Task: estimate the BEEF-vdW result for NiAs-type RhBi (remark: without LO-TO splitting).
Answer: highest zone-center phonon frequency 180 cm-1

Task: estimate the GGA-PBEsol result for calcium trisulfide (Aea2) (-2.25% (001) biaxial strain, out-of-plane dimension fixed) (remark: without LO-TO splitting).
Answer: highest zone-center phonon frequency 482 cm-1

Q: What does GGA-PBEsol give for Al5P3As2 (R3m) (-2.4% biaxial strain in the (0001) plane) (remark: without LO-TO splitting)?
A: The highest zone-center phonon frequency is 472 cm-1.

Q: What does HSE give for BaCuSn3 (I4mm) (biaxially strained by -1% in the (100) plane) (remark: without LO-TO splitting)?
A: The highest zone-center phonon frequency is 167 cm-1.